Computed values

(0001)-oriented β-Si3N4 covered by NH2 and NH species at respective areal densities of 6.0 and 6.0 per nm², etch step (*N)2(*NH)SiCl + HF(g) → (*N)(*NH)SiClF + *NH (HF breaking the Si-N back bond (to *N)), A_cell = 1.50 nm²; rev-vdW-DF2//r2SCAN+rVV10 (remark: r2SCAN+rVV10 missed its lab check on barriers; a higher saddle may lie on the way; the saddle covers only a later part of the step); activation barrier (from the adsorbed state): 1.62 eV; transition-state energy (relative to the separated reactants): 0.85 eV
low-cristobalite SiO2(101) carrying 4.9 single (Q³) SiOH groups per 100 Å², reaction O-SiMe2Cl* + H2O → O-SiMe2(OH)* + HCl (co-reactant's ligand exchange; following O-H* + SiMe2Cl2 → O-SiMe2Cl* + HCl; the grafted Si is bonded to one O of the surface), A_cell = 1.63 nm²; HSE06-D3(BJ)//r2SCAN+rVV10 (remark: r2SCAN+rVV10 missed its lab check on barriers; a higher saddle may lie on the way); activation barrier (from the adsorbed state): 1.11 eV; transition-state energy (relative to the separated reactants): 0.38 eV; reverse barrier (from the adsorbed products): 0.99 eV
H-saturated Si(100)-2×1 (two H per dimer, one on each Si), reaction Si-H* + Ga(NMe2)3 → Si-Ga(NMe2)2* + HNMe2 (ligand exchange on a hydrogen-ended surface), A_cell = 1.18 nm²; HSE06-D3(BJ)//r2SCAN+rVV10 (remark: not checked against measurements); activation barrier (from the adsorbed state): 0.63 eV; transition-state energy (relative to the separated reactants): -0.14 eV; reverse barrier (from the adsorbed products): 1.70 eV; overall barrier (largest rise from any state to a later one, desorption included): 0.94 eV
Ge(001) surface with a 2×1 surface unit cell and H termination, reaction AsH3(g) + H* → AsH2* + H2(g) (exchange with a surface group; the two bonds swap partners) at a surface Ge atom, in-plane supercell area 2.56 nm²; RPBE//r2SCAN+rVV10 (remark: not checked against measurements); activation barrier (from the adsorbed state): 1.60 eV; transition-state energy (relative to the separated reactants): 1.80 eV; reverse barrier (from the adsorbed products): 2.10 eV; overall barrier (largest rise from any state to a later one, desorption included): 1.80 eV